r²SCAN+U gives a (010)-oriented monoclinic Sc2CrF8 surface (space group C2/m) (terminated by 2 F, with Sc2CrF4 beneath) a surface energy σ of 0.5 J/m².
r2SCAN meta-GGA gives the (001) surface of tetragonal BaO2 (space group I4/mmm) (ending in O over Ba) a surface energy σ of 0.3 J/m².
r2SCAN meta-GGA predicts that a (100)-oriented orthorhombic GaAlO3 surface (space group Pna21) (terminated by 3 O, with 2 O beneath) has a surface energy σ of 2.0 J/m².
r2SCAN meta-GGA predicts that a (110)-oriented tetragonal Mg2Ga5 surface (space group I4/mmm) (Mg-terminated, with 4 Ga beneath) has a surface energy σ of 0.9 J/m².